With rVV10, we obtain for a sheet of Hf3Pt2Se10 (space group C2/m) (2 layers) an EA of 4.99 eV.